Computed values

orthorhombic In₅Sn [Cmmm, orthorhombic] by PET-OMAD-S (machine-learned potential) -> G_VRH 5.42 GPa, Young's modulus (Voigt–Reuss–Hill average) 15.59 GPa, Poisson's ratio νH in the Hill approximation 0.439, aggregate compressional wave velocity VP 2.586 km s⁻¹, transverse acoustic velocity vT in polycrystalline form 0.854 km s⁻¹, Debye temperature ΘD from the average sound velocity 97.90 K
CaF2-type iron disilicide, ε_biax = +1% in the (111) plane by PBEsol -> mean density of states in a window of roughly ±0.2 eV centred on EF 0.871 states/eV per atom, ⟨vF⟩ 4.022 10⁵ m/s, E(ε) − E(0) 1.562 meV atom⁻¹, avg. in-plane stress (+ = tension) 2.032 GPa
rhombohedral PtNi₂Ge₄ [R3̄m, rhombohedral] by BEEF-vdW -> mean density of states in a window of roughly ±0.2 eV centred on EF 0.383 states/eV per atom
rhombohedral MgCdSe₂ [R3m, rhombohedral] by r2SCAN -> calculated E_gap 1.85 eV
monoclinic CaZrHf₂O₇ [C2, monoclinic] by MACE-MPA-0 (machine-learned potential) -> G_VRH 31.77 GPa, Young's modulus (Voigt–Reuss–Hill average) 86.52 GPa, Poisson's ratio νH in the Hill approximation 0.362, aggregate compressional wave velocity VP 5.066 km s⁻¹, transverse acoustic velocity vT in polycrystalline form 2.358 km s⁻¹, Debye temperature ΘD from the average sound velocity 314.7 K
La2ZnAgGe2 [P-6m2] by PBEsol -> bulk resistivity × MFP, basal plane 19.60 10⁻¹⁶ Ω m², out-of-plane (c-axis) ρλ product 17.07 10⁻¹⁶ Ω m², Poisson's ratio νH in the Hill approximation 0.285, aggregate compressional wave velocity VP 4.134 km s⁻¹, transverse acoustic velocity vT in polycrystalline form 2.267 km s⁻¹, Debye temperature ΘD from the average sound velocity 265.3 K
tetragonal Pb₄PBiO [I4mm, tetragonal] by r2SCAN -> mean density of states in a window of roughly ±0.2 eV centred on EF 0.136 states/eV per atom
Ca2MgH6 [P-3m1] by DSH -> calculated E_gap 3.58 eV
orthorhombic CoPtCu [Imm2, orthorhombic] by PBEsol -> crystallographic density Dx 14.12 g/cm3, average nearest-neighbor distance ⟨dNN⟩ 2.561 Å, lattice parameter a 2.664 Å, b lattice parameter 3.610 Å, c-axis lattice parameter 7.768 Å, average nearest-neighbor distance at the 12-coordinate Cu site 2.602 Å
Zr4FeNi [I422] by HISS -> mean density of states in a window of roughly ±0.4 eV centred on EF 0.624 states/eV per atom, ω_max(Γ) of the simulation cell 224.3 1/cm, E_mix (ref. Zr₂Ni and Zr₂Fe, both I4/mcm) 0.762 meV atom⁻¹
orthorhombic HfNbRuCu [Pmmm, orthorhombic] by r2SCAN -> cell volume per atom 16.1 A^3/atom
cubic Y₃SiC [Pm3̄m, cubic] by HSE06 (remark: without LO-TO splitting) -> ω_max(Γ) 452 1/cm
orthorhombic K₄Na₃LiS₂Se₂ [Fmm2, orthorhombic] by PBEsol -> effective mass of electrons 0.27 m₀
triclinic CaMg₃Sb₂N₆ [P1, triclinic] by r2SCAN (remark: without LO-TO splitting) -> ω_max(Γ) 773 1/cm
La4S2TeSeH4 [C2/m] by r2SCAN -> lattice parameter a 17.61 Å, b lattice parameter 4.121 Å, c-axis lattice parameter 7.150 Å, crystallographic density Dx 5.813 g/cm3, average nearest-neighbor distance ⟨dNN⟩ 2.609 Å, lattice parameter β (conventional cell) 113.9 deg
orthorhombic PbZnSe₂ [Pmn2₁, orthorhombic] by r2SCAN -> calculated E_gap 1.50 eV